DFT results

Pt2Co4NiIr3Al10 (Cm)
functional: DFT-r2SCAN
density of electronic states g(E) within roughly 0.4 eV on either side of the Fermi level: 0.239 states/eV per atom
spin polarization P close to the Fermi level: 39.75 %
maximum atom-resolved spin moment: 1.298 μB